{"formula": "PbSnAs2", "sg": "R3m", "case": "at 2 GPa", "xc": "PBE+D3(BJ)", "lattice constant a [Å]": 4.089, "lattice constant c [Å]": 25.88, "density [g/cm³]": 6.325, "mean distance to the nearest neighbour [Å]": 2.639, "shortest distance from Pb to its first shell of neighbours [Å]": 2.754, "longest distance from Pb to its first shell of neighbours [Å]": 2.754}
{"formula": "Ni₂Rb₂Si₂O₇", "sg": "P3̄1m", "xc": "PBE+U", "lattice constant a [Å]": 5.204, "lattice constant c [Å]": 6.694}